Calculated properties

bare Ru(0001), reaction HfCp(NMe2)3 → Hf(C5H5)(NMe2)2* + NMe2* (HfCp(NMe2)3 = (cyclopentadienyl)tris(dimethylamido)hafnium) at a full inhibitor layer of acetic acid (bound by AcOH → C2H3O2* + ½ H2; 7.6 per nm²), 1.57 nm² cell, gas at 10 Pa
functional: transition-state theory on r2SCAN+rVV10
remark: not checked against measurements; a structure isn't fully relaxed; a surface atom is drawn up, over an unknown barrier; from a constrained structure, not a true saddle; the final products' energy is unknown; with estimated vibrations
log10(r_net / s⁻¹) per site at 150 °C, competing reactions neglected: -85.5
log10(r_net / s⁻¹) per site at 250 °C, competing reactions neglected: -70.5
log10(r_net / s⁻¹) per site at 350 °C, competing reactions neglected: -60.2

the aqueous cleavage of the Ge-Si bond of GeH2(OH)-SiH3 (a cluster model of SiGe) by OH⁻, 3 further explicit waters, etchant at 1 mol/L, associative path
functional: LC-ωPBE-D3(BJ)/SMD//B3LYP-D4
remark: this method missed its lab check; ωB97M-V's barriers for Ge and SiGe are far above those from measured etch rates
Gibbs free energy barrier at 25 °C (largest rise from the reactants or any preceding minimum): 105.4 kJ/mol
log10 of the pseudo-first-order Eyring rate constant per bond in s⁻¹ at 25 °C and 1 mol/L etchant: -5.7

MoF4⁺ formation from gas-phase MoSF4 (e⁻ + MoSF4 → MoF4⁺ + S + 2e⁻)
functional: r2SCAN-D4//ωB97X-D3(BJ)
remark: not checked against measurements
thermodynamic energy threshold E_thr at 0 K: 13.44 eV

gaseous SiH3(OH), name: silanol
functional: ωB97M-V without VV10//ωB97X-D3(BJ)
remark: not checked against measurements
average static electronic dipole polarizability: 4.88 Å³

OH- and H-passivated Si(100)-2×1 (one of each per dimer, OH lining one side of the row and H the other), O atom (in C7H6O; bonded to C, and to Si of the surface) of reacted benzaldehyde (inserted into a surface Si-Si bond), at a coverage of 0.85/nm²
functional: r2SCAN on r2SCAN+rVV10 geometries
remark: other products may be lower
Bader charge on O in the ground state: -1.40 e
O Bader charge (core-hole state, incl. hole charge): -0.82 e
gain in QTAIM electron population of the adsorbate due to the core hole (exaggerates the charge transfer): 0.29

pair of neutral S and Ru atoms in vacuum, lowest electronic state found, relative to the separated-atom limit
functional: scalar-relativistic PBE0
remark: not checked against measurements
interatomic potential at 0.6 Å: 738.8 eV
interatomic potential at 0.7 Å: 448.8 eV
interatomic potential at 0.8 Å: 277.9 eV
interatomic potential at 0.9 Å: 168.2 eV
interatomic potential at 1 Å: 100.9 eV
interatomic potential at 1.1 Å: 61.08 eV

amorphous In-Ga oxide (In:Ga = 2:1), In atom (neighbours O at 2.11, 2.13, 2.13 and 2.19 Å; nearest metal In at 3.25 Å; 2.06 Å from the defect) with the most spin in its sphere at an O vacancy (charge +1; the missing O was bonded to 4 In; nearest metals In at 2.1 Å, In at 2.1 Å, In at 2.4 Å, In at 2.4 Å and Ga at 3.8 Å)
functional: HSE06 on r2SCAN geometries
remark: a learned potential made the glass; it may ionize in a larger cell
s-projected atomic spin population (PAW sphere): 0.066 electrons
p-orbital spin population in the atom's PAW sphere: 0.043 electrons
spin-up minus spin-down d occupation in the atom's PAW sphere: 0.010 electrons

Zr(NMe2)4 adsorbed on hydroxylated α-Al2O3(0001), with 15.3 bridging OH per nm², not dissociated, surface concentration 0.73E14 cm-2
functional: r2SCAN+rVV10
Q_Bader(adsorbate), net: 0.12 e
adsorption-induced vacuum level shift: 0.30 eV

transition structure for gas-phase silyl-group transfer between MoOCl4 and Si2Cl6 to form MoO(SiCl3)Cl3 and SiCl4, singlet reaction channel
functional: ωB97X-D3(BJ)
Si···Cl separation in the nascent bond: 2.12 Å
Mayer bond order of the incipient Si···Cl bond: 0.92

adlayer of OH on the Si-terminated (111) surface of C54 TiSi2, supercell area of 1.36 nm²
functional: rev-vdW-DF2
remark: not checked against measurements; the surface itself rearranges; lies above a mixture of thinner and denser layers in rev-vdW-DF2
ΔEf per adsorbate at 2.2 nm^-2 vs. H2O(g) and H2(g), mean: -0.99 eV
ΔEf per adsorbate at 4.4 nm^-2 vs. H2O(g) and H2(g), mean: -1.06 eV

Ge-O bond breaking by H2O in the water-solvated GeCl(OH)2-OGeH3 cluster model of GeO2, pure water, 3 explicit water molecules added, via the associative pathway
functional: r2SCAN-D4/SMD//B3LYP-D4
remark: this method missed its lab check
complexation free energy at 25 °C (reactant complex minus separated reactants): 7.1 kJ/mol
Gibbs free energy of the first transition state (Ge-O bond formation) relative to the separated reactants at 25 °C: 20.0 kJ/mol
Gibbs free energy of the first intermediate (adduct) relative to the separated reactants at 25 °C: 4.6 kJ/mol
relative free energy at 25 °C of the adduct formed as the second intermediate, with the sum of the isolated reactants set to zero: 11.5 kJ/mol
G(INT3, adduct) − G(separated reactants) at 25 °C: 4.2 kJ/mol
fourth transition-state free energy with respect to infinitely separated reactants (germanium–oxygen bond cleavage, 25 °C): 26.0 kJ/mol

polar orthorhombic (Pca21) Hf0.5Zr0.5O2 with Lu on 3.12% of the cation sites and Ta on 3.12% of the cation sites, stress-free, one quasi-random Hf15Zr15LuTaO64 cell, single domain, axis 1 the long one and 3 along the polarization as counted from fluorite
functional: r²SCAN
remark: not checked against measurements
piezoelectric coefficient e33: -1.39 C m⁻²
piezoelectric coefficient e31: -2.00 C m⁻²
piezoelectric coefficient e32: -1.66 C m⁻²
piezoelectric coefficient e15: -0.32 C m⁻²
piezoelectric coefficient e24: 0.68 C m⁻²

amorphous indium gallium zinc oxide with an atomic ratio of In:Ga:Zn = 1:2:1, O atom (bonded to 1 In and 2 Ga; 2.76 Å from the defect) at interstitial H (charge -1; as a hydroxyl; nearest metals Ga at 2.3 Å, Zn at 2.3 Å, In at 2.6 Å, Ga at 2.8 Å and Ga at 3.0 Å)
functional: HSE06 on r2SCAN geometries
remark: such values missed their lab check; a learned potential made the glass; it may ionize in a larger cell; metals trap two of the electrons, and in HSE06 such forms are almost never as stable as charge +1
¹⁷O C_Q: 6.80 MHz

anatase polymorph of TiO2, (001) film clamped to the lattice of SrVO3, space group I41/amd, the ideal anatase cell's axes a ≤ b
functional: DFT-LDA
remark: the same calculation in PBEsol on the r2SCAN+rVV10 structure missed its lab check
ε∞,aa: 6.92
ion-clamped dielectric constant along b: 6.92
clamped-ion dielectric constant in the c direction: 6.35

first intermediate in the aqueous cleavage of the Si-O bond of Si(OH)3-OPO(OH)2 (a cluster model of phosphosilicate glass) by water (helped by H3PO4), 3 further explicit waters, etchant at 1 mol/L, associative path; at this point: adduct
functional: B3LYP-D4/C-PCM
r(Si–O_leaving): 1.697 Å

Os2Al3 (space group I4/mmm), Os on Al's site, site of multiplicity 2 and symmetry 4/mmm
functional: r2SCAN + dilute-defect thermodynamics with r2SCAN vibrations
remark: not checked against measurements; uses lower magnetic states in which it wasn't relaxed
log10 of the equilibrium defect site fraction (per lattice site) at 400 °C, on-stoichiometry: -10.9
log₁₀ of the thermal-equilibrium defect concentration per lattice site at 400 °C for an 0.2 at.% Al excess: -19.0
log₁₀ of the thermal-equilibrium defect concentration per lattice site at 400 °C for an 0.2 at.% Os excess: -2.7